First-principles data

At the BLYP level, AsNiRh (P4/nmm) shows a density of states within about 0.4 eV of the Fermi energy of 0.260 states/eV per atom.
According to r²SCAN, thallium incorporated on the indium sublattice (Tl_In) in Al3C3In (P-6m2) (1-in-4 replacement) has a density of states within about 0.4 eV of the Fermi energy of 0.206 states/eV per atom.
At the PBEsol level, oxygen incorporated on the nitrogen sublattice (O_N) (next to 2 Ga and 2 In) in AsGaIn2N2 (C2) (1-in-10 replacement) shows a density of states within about 0.4 eV of the Fermi energy of 0.115 states/eV per atom.
According to PW91, ordered LiMg0.75Cd0.25 (R-3m) has a density of states within about 0.4 eV of the Fermi energy of 0.367 states/eV per atom.
According to PBE, B2 CoAl (Pm-3m) (remark: doubtful) has a density of states within about 0.4 eV of the Fermi energy of 0.451 states/eV per atom.
According to PBEsol, a neutral carbon interstitial (C_i) in alpha-C2La (supercell size: 24 atoms) has a density of states within about 0.4 eV of the Fermi energy of 0.338 states/eV per atom.
At the PBEsol level, lithium incorporated on the silver sublattice (Li_Ag) (next to 4 Ag and 8 In) in Ag3In2Sn (P4/mmm) (16.7% Li substitution) shows a density of states within about 0.4 eV of the Fermi energy of 0.322 states/eV per atom.
At the PBE level, a neutral Al-on-Ga antisite in GaAl3As4 (P2/m) (32-atom cell) shows a density of states within about 0.4 eV of the Fermi energy of 0.311 states/eV per atom.